PET-MAD-S 1.6 (machine-learned potential) run on ZrTi3O8 (space group P-4m2), +3% uniaxial strain along [001], other dimensions held finished: strain energy = 6.745 meV per atom, applied uniaxial stress (σ > 0 for tension) = 5.942 GPa
SevenNet-l3i5 (machine-learned potential) run on α-MnTe (space group P63/mmc), -3% biaxial strain in the (0001) plane, other dimensions held (remark: doubtful: it relaxed to a cell whose proportions differ from the given one's by over 8%) finished: strain energy = 16.87 meV per atom, mean biaxial stress (tension positive) = -4.151 GPa
Stillinger-Weber (force field) run on hexagonal zinc selenide, under biaxial strain of +1% in the (0001) plane finished: strain energy = 1.594 meV per atom, mean biaxial stress (tension positive) = 1.141 GPa
GGA-PBEsol run on W₂MoO₉ (space group P3̄m1), under biaxial strain of -0.75% in the (0001) plane finished: strain energy = 1.433 meV per atom, mean biaxial stress (tension positive) = -2.245 GPa
LDA run on Ge2Bi2Te5 (space group Cm), +1.6% biaxial strain in the (001) plane finished: strain energy = 4.663 meV per atom, mean biaxial stress (tension positive) = 1.464 GPa
GFN1-xTB (tight binding) run on wurtzite gallium nitride (space group P6₃mc), under +1.5% shear between [11̄00] and [0001] finished: strain energy = 0.386 meV per atom, shear component of the stress tensor = 0.633 GPa
PET-MAD-S 1.6+D3(BJ) (machine-learned potential) run on ScBiSb₂Se₂Te₄, freestanding sheet, +3% uniaxial strain along the shortest lattice vector, other dimensions fixed finished: strain energy = 4.784 meV per atom, in-plane uniaxial stress (+ tensile, − compressive) = 1.620 N/m
GFN1-xTB (tight binding) run on SnSi2Ge3 (space group Imm2), -3% uniaxial strain along [010] finished: strain energy = 6.962 meV per atom, applied uniaxial stress (σ > 0 for tension) = -3.071 GPa
PBE+D3(BJ) run on In₂Ga₂Se₃Te (space group P3m1), under biaxial strain of -1.5% in the (0001) plane finished: strain energy = 3.587 meV per atom, mean biaxial stress (tension positive) = -1.313 GPa
GGA-PBE run on cubic perovskite cesium cadmium fluoride, uniaxially strained by +3.6% along [001] finished: strain energy = 4.784 meV per atom, applied uniaxial stress (σ > 0 for tension) = 2.115 GPa
MACE-MPA-0 (machine-learned potential) run on InGa₂P₂As (space group Imm2), uniaxially strained by -2.4% along [100] finished: strain energy = 4.060 meV per atom, applied uniaxial stress (σ > 0 for tension) = -2.302 GPa
PET-OMat-S (machine-learned potential) run on ZrTiV2Co4Si4 (space group Pm), +1% biaxial strain in the (001) plane finished: strain energy = 2.263 meV per atom, mean biaxial stress (tension positive) = 2.756 GPa
PET-OMAD-S+D3(BJ) (machine-learned potential) run on β-copper(I) chloride, uniaxially strained by -1.6% along [11̄00] finished: strain energy = 0.220 meV per atom, applied uniaxial stress (σ > 0 for tension) = -0.262 GPa
LDA run on cadmium chloride (CdCl₂) (space group R3̄m), under biaxial strain of +0.75% in the (0001) plane finished: strain energy = 0.567 meV per atom, mean biaxial stress (tension positive) = 0.517 GPa
PET-OMat-S (machine-learned potential) run on FeTaO4 (space group F222), -1.6% uniaxial strain along [100] finished: strain energy = 2.815 meV per atom, applied uniaxial stress (σ > 0 for tension) = -4.290 GPa
LDA run on 3R-tungsten disulfide (space group R3m), (0001) biaxial strain, ε∥ = -4.5%, ε⊥ = 0 finished: strain energy = 77.36 meV per atom, mean biaxial stress (tension positive) = -18.00 GPa
MACE-MPA-0 (machine-learned potential) run on NbReGe₂Si₂ (space group Cm), under biaxial strain of +1% in the (001) plane finished: strain energy = 2.847 meV per atom, mean biaxial stress (tension positive) = 3.064 GPa
rev-vdW-DF2 run on WOSe (space group P6̄m2), uniaxially strained by -4.5% along [0001] finished: strain energy = 6.393 meV per atom, applied uniaxial stress (σ > 0 for tension) = -2.900 GPa
Tersoff (force field) run on Si₅C (space group I4̄m2), uniaxially strained by +1% along [001] (remark: doubtful: it relaxed to a cell whose proportions differ from the given one's by over 8%) finished: strain energy = 0.582 meV per atom, applied uniaxial stress (σ > 0 for tension) = 1.170 GPa
PET-MAD-S 1.6 (machine-learned potential) run on BC8 silicon, under biaxial strain of -1.5% in the (001) plane finished: strain energy = 4.974 meV per atom, mean biaxial stress (tension positive) = -2.965 GPa
PET-OMat-S (machine-learned potential) run on Ta₂V₃CN₄ (space group P3m1), (101̄0) biaxial strain, ε∥ = +2.4%, ε⊥ = 0 finished: strain energy = 27.65 meV per atom, mean biaxial stress (tension positive) = 17.76 GPa
revPBE run on Cd₄HgTe₅ (space group R3m), under biaxial strain of +1.6% in the (0001) plane finished: strain energy = 3.275 meV per atom, mean biaxial stress (tension positive) = 0.870 GPa
PBE+D3(BJ) run on BiSb3S2Te4 (space group Cm), -0.8% uniaxial strain along [100] finished: strain energy = 0.206 meV per atom, applied uniaxial stress (σ > 0 for tension) = -0.270 GPa
SevenNet-l3i5 (machine-learned potential) run on titanium dioxide(B), under biaxial strain of +1.5% in the (001) plane finished: strain energy = 5.234 meV per atom, mean biaxial stress (tension positive) = 4.454 GPa